Calculated properties

La2FeCoSi2 (space group P-4m2) by r²SCAN -> site moments (Fe) 1.26 μB, site moments (Co) -0.98 μB
EuAm3V4O16 (space group P-4m2) by r²SCAN -> site moments (Eu) 6.19 μB
Th3PuO8 (space group R-3m) by r²SCAN -> site moments (Pu) 3.67 μB
NiCu (space group Pnma) by r²SCAN -> site moments (Ni) 0.51 μB
Li2RhNpO6 (space group P21/c) by r²SCAN -> site moments (Rh) 0.52 μB, site moments (Np) -1.06 μB
C26H26Br2CuN6O2S2 (space group P-1) by r2SCAN+rVV10 -> site moments (Cu) 0.68 μB, site moments (O) 0.05 μB
LaCeTi2O6 (space group Pmn2_1) by r2SCAN+U -> site moments (Ce) 0.98 μB, site moments (Ti) 0.66 μB
Na2MnU2(C2O4)6·4H2O (space group P-1) by r2SCAN+U -> site moments (Mn) 4.29 μB, site moments (U) 1.74 μB